At the binary-encounter-Bethe (BEB) theory on G0W0 levels//ωB97X-D3(BJ) level, gaseous SiHFBr (name: bromofluorosilyl radical) (remark: not checked against measurements) shows a total electron-impact ionization cross section at 10 eV of 0.0659 Å², a total electron-impact ionization cross section at 12 eV of 0.352 Å², a total electron-impact ionization cross section at 15 eV of 1.46 Å², a total electron-impact ionization cross section at 20 eV of 3.40 Å², a total electron-impact ionization cross section at 30 eV of 6.09 Å² and a total electron-impact ionization cross section at 50 eV of 8.12 Å².

At the binary-encounter-Bethe (BEB) theory on G0W0 levels//ωB97X-D3(BJ) level, gaseous MoSCl (name: chlorosulfidomolybdenum) (remark: not checked against measurements) shows a total electron-impact ionization cross section at 10 eV of 0.161 Å², a total electron-impact ionization cross section at 12 eV of 0.985 Å², a total electron-impact ionization cross section at 15 eV of 3.23 Å², a total electron-impact ionization cross section at 20 eV of 6.40 Å², a total electron-impact ionization cross section at 30 eV of 10.2 Å² and a total electron-impact ionization cross section at 50 eV of 12.7 Å².

At the binary-encounter-Bethe (BEB) theory on G0W0 levels//ωB97X-D3(BJ) level, gaseous SnCl3(NEtMe) (name: trichloro(ethylmethylamido)tin) (remark: not checked against measurements) shows a total electron-impact ionization cross section at 10 eV of 0.0948 Å², a total electron-impact ionization cross section at 12 eV of 0.421 Å², a total electron-impact ionization cross section at 15 eV of 3.15 Å², a total electron-impact ionization cross section at 20 eV of 8.96 Å², a total electron-impact ionization cross section at 30 eV of 17.1 Å² and a total electron-impact ionization cross section at 50 eV of 23.4 Å².

At the binary-encounter-Bethe (BEB) theory on G0W0 levels//ωB97X-D3(BJ) level, gaseous WCl3Br2 (name: dibromotrichlorotungsten) (remark: not checked against measurements) shows a total electron-impact ionization cross section at 10 eV of 0.112 Å², a total electron-impact ionization cross section at 12 eV of 0.897 Å², a total electron-impact ionization cross section at 15 eV of 4.25 Å², a total electron-impact ionization cross section at 20 eV of 10.4 Å², a total electron-impact ionization cross section at 30 eV of 17.8 Å² and a total electron-impact ionization cross section at 50 eV of 23.1 Å².

According to binary-encounter-Bethe (BEB) theory on G0W0 levels//ωB97X-D3(BJ), gaseous ZnMeEt (name: ethyl(methyl)zinc) (remark: not checked against measurements) has a total electron-impact ionization cross section at 10 eV of 0.141 Å², a total electron-impact ionization cross section at 12 eV of 0.556 Å², a total electron-impact ionization cross section at 15 eV of 1.86 Å², a total electron-impact ionization cross section at 20 eV of 4.58 Å², a total electron-impact ionization cross section at 30 eV of 8.55 Å² and a total electron-impact ionization cross section at 50 eV of 11.8 Å².

According to binary-encounter-Bethe (BEB) theory on G0W0 levels//ωB97X-D3(BJ), gaseous tBu-amd (name: the neutral radical of the N,N'-di-tert-butylacetamidinato ligand) (remark: not checked against measurements) has a total electron-impact ionization cross section at 10 eV of 0.224 Å², a total electron-impact ionization cross section at 12 eV of 0.992 Å², a total electron-impact ionization cross section at 15 eV of 3.98 Å², a total electron-impact ionization cross section at 20 eV of 11.4 Å², a total electron-impact ionization cross section at 30 eV of 22.2 Å² and a total electron-impact ionization cross section at 50 eV of 31.1 Å².

According to binary-encounter-Bethe (BEB) theory on G0W0 levels//ωB97X-D3(BJ), gaseous AsClBr (name: bromochloroarsenic) (remark: not checked against measurements) has a total electron-impact ionization cross section at 10 eV of 0.149 Å², a total electron-impact ionization cross section at 12 eV of 0.694 Å², a total electron-impact ionization cross section at 15 eV of 2.60 Å², a total electron-impact ionization cross section at 20 eV of 5.60 Å², a total electron-impact ionization cross section at 30 eV of 9.26 Å² and a total electron-impact ionization cross section at 50 eV of 11.6 Å².

According to binary-encounter-Bethe (BEB) theory on G0W0 levels//ωB97X-D3(BJ), gaseous RuCl2(CO)4 (name: tetracarbonyldichlororuthenium) (remark: not checked against measurements) has a total electron-impact ionization cross section at 10 eV of 0.0452 Å², a total electron-impact ionization cross section at 12 eV of 1.17 Å², a total electron-impact ionization cross section at 15 eV of 3.83 Å², a total electron-impact ionization cross section at 20 eV of 8.22 Å², a total electron-impact ionization cross section at 30 eV of 15.7 Å² and a total electron-impact ionization cross section at 50 eV of 22.2 Å².

According to binary-encounter-Bethe (BEB) theory on G0W0 levels//ωB97X-D3(BJ), gaseous InCl(NMe3) (name: chloro(trimethylamine)indium) (remark: not checked against measurements) has a total electron-impact ionization cross section at 10 eV of 0.437 Å², a total electron-impact ionization cross section at 12 eV of 1.70 Å², a total electron-impact ionization cross section at 15 eV of 3.95 Å², a total electron-impact ionization cross section at 20 eV of 8.21 Å², a total electron-impact ionization cross section at 30 eV of 14.2 Å² and a total electron-impact ionization cross section at 50 eV of 19.0 Å².

At the binary-encounter-Bethe (BEB) theory on G0W0 levels//ωB97X-D3(BJ) level, gaseous SiMe(OEt) (name: ethoxo(methyl)silicon) (remark: not checked against measurements) shows a total electron-impact ionization cross section at 10 eV of 0.375 Å², a total electron-impact ionization cross section at 12 eV of 0.913 Å², a total electron-impact ionization cross section at 15 eV of 2.33 Å², a total electron-impact ionization cross section at 20 eV of 5.57 Å², a total electron-impact ionization cross section at 30 eV of 10.2 Å² and a total electron-impact ionization cross section at 50 eV of 13.7 Å².

According to binary-encounter-Bethe (BEB) theory on G0W0 levels//ωB97X-D3(BJ), gaseous GaCpCl2 (name: dichloro(cyclopentadienyl)gallium) (remark: not checked against measurements) has a total electron-impact ionization cross section at 10 eV of 0.174 Å², a total electron-impact ionization cross section at 12 eV of 0.915 Å², a total electron-impact ionization cross section at 15 eV of 3.45 Å², a total electron-impact ionization cross section at 20 eV of 8.23 Å², a total electron-impact ionization cross section at 30 eV of 14.8 Å² and a total electron-impact ionization cross section at 50 eV of 20.1 Å².

According to binary-encounter-Bethe (BEB) theory on G0W0 levels//ωB97X-D3(BJ), gaseous CrOBr (name: bromooxochromium) (remark: not checked against measurements) has a total electron-impact ionization cross section at 10 eV of 0.0197 Å², a total electron-impact ionization cross section at 12 eV of 0.376 Å², a total electron-impact ionization cross section at 15 eV of 1.71 Å², a total electron-impact ionization cross section at 20 eV of 3.81 Å², a total electron-impact ionization cross section at 30 eV of 6.46 Å² and a total electron-impact ionization cross section at 50 eV of 8.62 Å².

At the binary-encounter-Bethe (BEB) theory on G0W0 levels//ωB97X-D3(BJ) level, gaseous SiHFI (name: fluoroiodosilyl radical) (remark: not checked against measurements) shows a total electron-impact ionization cross section at 10 eV of 0.112 Å², a total electron-impact ionization cross section at 12 eV of 0.840 Å², a total electron-impact ionization cross section at 15 eV of 2.36 Å², a total electron-impact ionization cross section at 20 eV of 4.63 Å², a total electron-impact ionization cross section at 30 eV of 7.60 Å² and a total electron-impact ionization cross section at 50 eV of 9.54 Å².

According to binary-encounter-Bethe (BEB) theory on G0W0 levels//ωB97X-D3(BJ), gaseous Se(SiH3) (name: (silyl)selenium) (remark: not checked against measurements) has a total electron-impact ionization cross section at 10 eV of 0.115 Å², a total electron-impact ionization cross section at 12 eV of 0.711 Å², a total electron-impact ionization cross section at 15 eV of 2.24 Å², a total electron-impact ionization cross section at 20 eV of 4.62 Å², a total electron-impact ionization cross section at 30 eV of 7.54 Å² and a total electron-impact ionization cross section at 50 eV of 9.15 Å².

According to binary-encounter-Bethe (BEB) theory on G0W0 levels//ωB97X-D3(BJ), gaseous B(OH) (name: hydroxoboron) (remark: not checked against measurements) has a total electron-impact ionization cross section at 10 eV of 0.0106 Å², a total electron-impact ionization cross section at 12 eV of 0.309 Å², a total electron-impact ionization cross section at 15 eV of 0.723 Å², a total electron-impact ionization cross section at 20 eV of 1.50 Å², a total electron-impact ionization cross section at 30 eV of 2.64 Å² and a total electron-impact ionization cross section at 50 eV of 3.60 Å².

At the binary-encounter-Bethe (BEB) theory on Hartree-Fock orbitals with an ωB97M-V threshold level, gaseous Hf(CF3)(NMe2)3 (name: tris(dimethylamido)(trifluoromethyl)hafnium) (remark: not checked against measurements) shows a total electron-impact ionization cross section at 10 eV of 0.608 Å², a total electron-impact ionization cross section at 12 eV of 1.58 Å², a total electron-impact ionization cross section at 15 eV of 3.55 Å², a total electron-impact ionization cross section at 20 eV of 9.02 Å², a total electron-impact ionization cross section at 30 eV of 18.7 Å² and a total electron-impact ionization cross section at 50 eV of 27.6 Å².